First-principles data

DFT-r2SCAN run on F3 In1 Mn1 (Ama2, no. 40) (remark: not the ground state) finished: atomic volume = 18.4 A^3/atom
MACE-MPA-0 (machine-learned potential) run on La1 Pd4 Sn2 (P42/mnm, no. 136) finished: G_H = 25.75 GPa, polycrystalline Young's modulus (Hill) = 70.99 GPa, C11 = 106.8 GPa, C12 = 90.38 GPa, C13 = 85.89 GPa, C33 = 148.4 GPa
DFT-PBEsol run on B2 Mn2 Zr1 (I4/mmm, no. 139), point defect B_i⁰, 25-atom simulation cell finished: near-Fermi-level density of states (DOS, window half-width ≈ 0.4 eV) = 0.790 states/eV per atom, spin polarization near the Fermi level = 23.79 %, net spin magnetisation per cell = 6.928 μ_B, maximum site-projected spin moment = 1.012 μ_B
DFT-PBEsol run on As1 Ir1 Te1(100) (P21/c, no. 14), 12.4 Å thick layer finished: ionization potential = 4.82 eV
DFT-r2SCAN run on C2 N1 Ta1 Ti2 (P-3m1, no. 164), point defect N_C⁰, pure-element reservoirs, 24-atom supercell finished: defect formation energy = -1.28 eV
BEEF-vdW run on Bi1 C2 Ga1 Sc4 (P-6m2, no. 187) finished: near-Fermi-level density of states (DOS, window half-width ≈ 0.2 eV) = 0.353 states/eV per atom
DFT (LDA) run on Ni1 Ru3 Sc2 (R-3m, no. 166), point defect O_i⁰, pure-element reservoirs, 24-atom supercell (remark: doubtful: it includes the strain energy of another functional's geometry) finished: defect formation energy = -2.72 eV
SCAN+rVV10 run on Hf1 Se2 (R-3m, no. 166), atomically thin sheet, 4-layer slab finished: ionization potential = 5.83 eV
DFT-PBEsol run on Au2 Mg1 Sr1 Zn2(11-20) (P-3m1, no. 164), 6.7 Å thick layer finished: E_surf = 1.00 J m⁻²
DFT-HSE06 run on Mg4 Sr1 Zn1 (Pmma, no. 51), point defect V_Zn⁰, pure-element reservoirs, 48-atom supercell (remark: doubtful: it includes the strain energy of another functional's geometry) finished: defect formation energy = 0.73 eV
DFT-HSE06 run on Ti4Pt4Ge3Si (Cm), neutral Pt-on-Ge antisite (site 1 of 3), 36-atom cell finished: calculated occupied-unoccupied gap = 0.000 eV, maximum site-projected spin moment = 0.270 μ_B
DFT-PBEsol run on As3 Ga4 N1 (Pm-3m, no. 221) finished: atomic volume = 16.7 A^3/atom
HISS run on Ca3RhSn3 (C2/m) finished: near-Fermi-level density of states (DOS, window half-width ≈ 0.4 eV) = 0.329 states/eV per atom
PBEsol0 run on Ca1 Ga1 La1 S4 (P21/m, no. 11) finished: calculated energy gap = 3.04 eV
vdW-DF2 run on Cl3 Cr1 Rb1(100) (C2/c, no. 15), 12.0 Å thick layer (remark: not the ground state; doubtful: it includes the strain energy of another functional's geometry) finished: E_surf = 0.22 J m⁻²
DFT-r2SCAN run on C2 In2 Ta1 Ti3 (P3m1, no. 156), point defect Nb_Ta, 1 out of 4 finished: unit-cell parameter a = 3.126 angstrom, c lattice constant = 14.27 angstrom, mean dopant–neighbour distance over the 3 closest atoms = 2.212 angstrom, lattice volume change on a per-atom basis = 0.130 %